First-principles data

(010)-oriented orthorhombic Ti₄MgN₅ surface (space group Immm, No. 71) by BEEF-vdW, on RPBE's structures -> ΔE_CO* (BEEF-vdW) -0.47 eV
karrooite (Ti₂MgO₅), vanadium atom occupying a Mg lattice site by the study of a defect in HSE06 (with r2SCAN's lattice and size correction) -> distance of the deepest charge transition level from the closer band edge, calculated with HSE06 2.11 eV